- MgSe (Cmc2_1, no. 36): r2SCAN+D3(BJ) mean electronic dielectric constant ε∞ 4.235, long-wavelength index of refraction (isotropic average) 2.058; vs experiment: MgSe (phase not stated): refractive index 2.42 (at 589 nm); MgSe (rock-salt, Fm-3m): electronic permittivity 5.95
- Cs2NaRhF6 (Fm-3m), +4.5% biaxial strain in the (001) plane, other dimensions held: DFT-PBEsol static k value 12.3
- ScInAlN3 (P-3m1): hybrid DFT (HSE06) calculated Eg 2.11 eV
- o-HfO2 (Pca2_1, no. 29), at 5 GPa: PET-OMAD-S+D3(BJ) (machine-learned potential) lattice thermal conductivity (κxx + κyy + κzz)/3 at 300 K 13.77 W m-1 K-1, directionally averaged lattice thermal conductivity at 300 K without isotope scattering 13.82 W m-1 K-1; vs experiment: HfO2 (phase not stated) at ambient pressure: thermal conductivity 1.14 W/(m K) (298 to 698 K)
- AgLu2AsSe2 (I-4m2): DFT (r2SCAN) average electron effective mass 0.87 m_e
- La2Zn2AlGa (Cm): HSE12s calculated Eg 0.00 eV
- Sn5Ge2Si3 (Imm2): SG4 density of states within about 0.2 eV of the Fermi energy 0.123 states/eV per atom
- GaYF6 (Fm-3m, no. 225), +1% biaxial strain in the (001) plane: DD-r2SCANH calculated Eg 12.98 eV